DFT results

Q: What does optB86b-vdW give for Ga₆Nb₁₂B₅C (P3̄1m) (remark: doubtful: it includes the strain energy of another functional's geometry)?
A: The energy of mixing from Nb2GaC and Nb2GaB in the P63/mmc structure is -8.934 meV/atom.